rev-vdW-DF2 gives TiI4 adsorbed on the Al-terminated (110) face of Al3Ti after preadsorption of 5.7 C2H5 species per nm² (lateral cell area: 1.4 nm²) (remark: this method missed its lab check on clean surfaces) an adsorbate binding energy (negative = attractive) of -0.48 eV.

r²SCAN on HSE06 geometries predicts that Au on Si's site next to In on Si's site in diamond cubic Si (Fd-3m) (charge -1, spin 1/2, about Cs symmetry, nucleus: Si with 4 Si at 2.36 Å, 3.82 Å from the atom with the most spin, mean of 2 alike) has a ∫(ρ↑ − ρ↓) dV over the atom's Voronoi cell of 0.030 electrons.

r²SCAN+rVV10//rev-vdW-DF2 gives the reaction iPr-dad* → CH3CH(CH3)NCHCHNC(CH3)CH3* + H* on Ni(111) (iPr-dad: 1,4-diisopropyl-1,4-diazabutadiene) (remark: not checked against measurements) a ΔE$_{rxn}$ (species adsorbed separately) of -0.09 eV.

DFT (PBEsol) predicts that polar orthorhombic (Pca21) Hf$_{0.5}$Zr$_{0.5}$O$_2$ with N on 3.12% of the anion sites and compensating vacancies on 1.56% of the O sites ((111) film at -2% biaxial strain, one quasi-random Hf16Zr16O61N2 cell, single domain, axis 1 the long one and 3 along the polarization as counted from fluorite) (remark: not checked against measurements) has a d$_{33}$,f along the film normal of -2.58 pm/V.

hybrid DFT (HSE06) gives In on Al's site near the interface of Al2O3 on As-terminated In0.5Ga0.5As(001) (0.2 Å into the amorphous Al2O3 from interface 1, the upper As-terminated (001) face of In0.5Ga0.5As against Al2O3, at a site bonded to 1 As + 4 O) (remark: one site in one model) a total spin magnetisation in charge state -1 of 1 μB, an In–O bond length, the shortest bond of the In atom, in charge state -1 of 2.114 Å, a Q(In) from IAO analysis, charge state -1 of 0.62 e and a Hirshfeld spin moment of the As atom carrying the most spin, charge state -1 of 0.30 μB.

r²SCAN ΔSCF on r²SCAN+rVV10 geometries predicts that an In atom (in C2H6In; bonded to 2 C, and to 2 O of the surface) of the adsorbed product of the step O-H* + InMe3 → O-InMe2* + CH4 on OH/H$_2$O-terminated GaN(0001) (3:1, one adsorbate on each top Ga atom) (coverage 0.95 per nm²) (remark: not checked against measurements; the slab has an unscreened polarization field; the surface is metastable, as it has a lower form; the product may have lower forms) has an In 3d5/2 binding energy shift relative to In bonded to 3 C in gas-phase trimethylindium of -0.91 eV, an initial-state contribution to the In 3d5/2 core-level shift relative to In bonded to 3 C in gaseous InMe3 of 0.20 eV and a ΔBE_FS of In 3d5/2 relative to In bonded to 3 C in gaseous TMIn of -1.11 eV.

BEEF-vdW on rescaled rev-vdW-DF2 geometries predicts that substitutional Hf at the Si site 0.7 Å below the Si/Ti-terminated TiSi(210) surface (axes b < c < a) (remark: the same calculation in rev-vdW-DF2 missed its lab check on pure metals) has a formation energy of substitutional Hf on the Si site (referenced to the elemental solids) of 2.88 eV and a segregation energy relative to the equivalent site 5.0 Å below the surface (negative if this site is favored) of -0.62 eV.

DFT (r2SCAN) predicts that a pair made of substitutional Zr on the Si site and an O interstitial (Zr$_\text{Si}$–O$_\text{i}$) in low quartz (SiO$_2$) (net spin 1 μB at charge +1 and 0 μB at charge 0) (remark: it has rearranged away from the named sites; this method missed its lab check) has a (+1/0) donor level above the valence band of 0.73 eV and a (+1/0) donor level below the conduction band of 5.87 eV.

r²SCAN+rVV10 gives polar orthorhombic (Pca21) Hf0.25Zr0.75O2 with Y on 6.25% of the cation sites and compensating vacancies on 1.56% of the O sites (stress-free, one quasi-random Zr23Hf7Y2O63 cell, uniform polarization reversal with oxygen crossing the cation planes, through Pbcm) (remark: not checked against measurements) a switching barrier E$_b$ of 139.0 meV per formula unit, an energy of the switched state referenced to the as-built state, dopants staying on the same sites of 2.9 meV per formula unit and a P$_s$ = ΔP/2 along the c axis of 66.2 μC cm⁻².

hybrid DFT (HSE06) predicts that substitutional Cd on the Y site (CdY) in rhombohedral YOF (No. 166) (remark: a charge may not be stable; the carriers may be the host's own; the host's gap may be too narrow; not checked against measurements) has a (-3/-4) transition level above the valence band of 6.62 eV and a (-3/-4) transition level below the conduction band of 0.01 eV.

HSE06 on r²SCAN+rVV10 geometries gives wurtzite GaN with Lu on 33.3% of the cation sites ((0001) film at -3% biaxial strain, one quasi-random Ga32Lu16N48 cell, uniform polarization reversal through the layered hexagonal structure) a computed E$_g$ (at the transition state) of 2.45 eV.

G0W0@ωB97X-D3(BJ)//ωB97X-D3(BJ) gives gaseous HfEtCl3 (name: trichloro(ethyl)hafnium) (remark: not checked against measurements) an ionisation energy of occupied level 7, counted from the highest, degenerate levels grouped of 13.4 eV, an ionisation energy of occupied level 8, counted from the highest, degenerate levels grouped of 13.9 eV, an ionisation energy of occupied level 9, counted from the highest, degenerate levels grouped of 15.0 eV, an ionisation energy of occupied level 10, counted from the highest, degenerate levels grouped of 15.7 eV, an ionisation energy of occupied level 11, counted from the highest, degenerate levels grouped of 20.4 eV and an ionisation energy of occupied level 12, counted from the highest, degenerate levels grouped of 24.2 eV.

optB88-vdW//rev-vdW-DF2 gives SiH$_3$CH$_3$* → CH$_3$* + SiH$_3$* on the Co/Si-terminated CoSi(100) surface with 0.6 iPr-dad nm⁻² preadsorbed (1.56 nm² cell, iPr-dad: 1,4-diisopropyl-1,4-diazabutadiene) (remark: the same calculation in rev-vdW-DF2 missed its lab check on clean surfaces' barriers; the barrier may be too high, as the path starts above the reactants' lowest state) a reverse E$_a$ relative to isolated adsorbed products of 1.23 eV and an E$_{TS}$ relative to the gas-phase reactant of -0.08 eV.

DFT (r2SCAN) predicts that In at the Σ13 (431) symmetric tilt grain boundary about [$\bar{1}$11] in bcc Mo (one solute atom per 1.01 nm²) (remark: not checked against measurements) has a ΔE$_{seg}$,FS from substitutional bulk Mo, solute in as-cleaved position, negative if bound of -2.21 eV.

r²SCAN molecular dynamics predicts that the recoil ejection of GeF from the surface of surface formed when 9.4 F atoms per nm² are added to clean Ge(100) with p(2×2) dimer buckling (kick along the outward normal to the group GeF as a whole, which has 2 Ge-Ge and 2 Ge-F bonds to the surface and whose Ge lies 1.73 Å below the highest atom, 1.28 nm² cell at 0 K, one trajectory after a recoil of 5.927 eV) has a restoring force on the GeF group at t = 15.57 fs of 3.02 eV/Å, a restoring force on the GeF group at t = 32.73 fs of 2.70 eV/Å, a restoring force on the GeF group at t = 52.3 fs of 0.88 eV/Å, a restoring force on the GeF group at t = 75.19 fs of 0.75 eV/Å, a restoring force on the GeF group at t = 98.07 fs of 0.82 eV/Å and a restoring force on the GeF group at t = 120.95 fs of 0.62 eV/Å.

ωB97X-D3(BJ) gives gas-phase ligand exchange between SnCl$_2$ and AlI$_3$ to form SnClI and AlClI$_2$ a ΔS$_{rxn}$ at 298 K and 1 bar of 16.7 J/(mol K) and a ΔZPE of reaction of 0.5 kJ/mol.